DFT results

crystal & space group & system & method & remark & result \\
\hline
w-AlN & - & Hf-vacancy pair (HfAl–VAl), charge 0, spin 1, about Cs symmetry, nucleus: N with 3 Al at 1.87 to 1.89 Å, with the most spin, mean of 2 alike & HSE06 & - & ¹⁴N isotropic hyperfine coupling constant 14.4 MHz; ¹⁴N anisotropic hyperfine constant b (A∥ = a + 2b) 18.9 MHz; C$_{Q}$(¹⁴N) 5.58 MHz; EFG asymmetry parameter η 0.02; local spin population from Voronoi analysis 0.842 electrons; spin-up minus spin-down s occupation in the atom's PAW sphere 0.021 electrons \\
wurtzite GaN & P6$_{3}$mc, hexagonal & F-P pair (FN–PN), charge +1, spin 1/2, about C1 symmetry, nucleus: N with 4 Ga at 1.92 to 1.96 Å, 3.43 Å from the atom with the most spin, mean of 2 alike & DD-PBE0 on HSE06 geometries & this charge is never the stable one & ¹⁴N isotropic hyperfine coupling constant 18.7 MHz; ¹⁴N anisotropic hyperfine constant b (A∥ = a + 2b) 2.84 MHz; local spin population from Voronoi analysis 0.061 electrons \\